{"compound": "interstitial H near the interface of SiO2 on relaxed Si0.25Ge0.75(001)", "system": "8.6 Å into Si₀.₂₅Ge₀.₇₅ from interface 1, bonded to 1 Ge + 1 Si at charge +1 and to 1 Si at charge -1", "method": "TASK", "remark": "one site in one model; the same calculation in HSE06 missed its lab check", "defect effective U parameter centered on charge state 0 [eV]": -0.46}
{"compound": "non-crystalline InGaZnO₄", "system": "reaction In-O + HF → In-F + H-O of one molecule with one In-O bond, at one 2.1 Å bond picked for a low product, with the attacked In bonded to 5 O, and the leaving O to 2 In and 2 Zn at angles of 101°, 119° and 128° to the bond", "method": "PBE0-D3(BJ) on r²SCAN+rVV10 geometries", "remark": "a learned potential made the glass", "calculated band gap at Γ of the host cell before the molecule is added [eV]": 3.34}